DFT results

PBEsol+SOC predicts that orthorhombic ordered LaP0.75Sb0.25 (Cmmm) has a calculated band gap of 0.00 eV.

r2SCAN predicts that tetragonal ScTiAuGa (P4mm) (on the lattice of ScTiIrGa) has a resistivity from phonons at 300 K (in the basal plane) of 36.65 μΩ cm, a resistivity from phonons at 300 K (along c) of 55.97 μΩ cm, an electron-phonon coupling constant λ of 0.473 and an electrons' mean free path at 300 K of 3.390 nm.

PET-MAD-S 1.6 (machine-learned potential) gives orthorhombic Ti2RhAl5 (Cmmm) (remark: without LO-TO splitting) a highest zone-center phonon frequency of 380 cm⁻¹.

PET-OMAD-S (machine-learned potential) predicts that tetragonal YLuPAsO8 (I-4m2) has a lowest optical phonon at the zone centre (negative if imaginary) of 100.0 cm⁻¹.

WC gives monoclinic ordered Y2Se0.5S2.5 (Cm) (remark: doubtful: it includes the strain energy of another functional's geometry) a formation energy of -2.10 eV per atom.

HSEsol+SOC predicts that Mg6Ga2N (Fm-3m) has a volume of 17.4 Å³ per atom.

PBEsol predicts that orthorhombic Ti3Fe6InGa2 (Immm) has a formation energy of -0.32 eV per atom.

PET-OMat-S (machine-learned potential) predicts that tetragonal NbAuAl2 (P4/mmm) (-1% biaxial strain in the (100) plane) (remark: without LO-TO splitting) has a highest zone-center phonon frequency of 327 cm⁻¹.

PBEsol predicts that cubic MnFeSn2 (Fm-3m) has a lowest optical phonon at the zone centre (negative if imaginary) of 51.07 cm⁻¹.

TASK gives NaLiIn2Se4 (I-4) a hole mass (harmonic mean over directions) of 0.754 m_e.

HSE06 predicts that rhombohedral SrVF6 (R-3m) (+2% biaxial strain in the (11-20) plane) has a lattice constant a of 7.258 Å, a lattice constant c of 7.061 Å, a density of 4.009 g/cm³, a mean distance to the nearest neighbour of 1.926 Å, a shortest distance from F to its first shell of neighbours of 1.798 Å and a longest distance from F to its first shell of neighbours of 1.854 Å.

PBEsol gives hexagonal YMo2B6 (P6/mmm) (on the lattice of YNb2B6) a density of states within about 0.2 eV of the Fermi level of 0.509 states/eV per atom.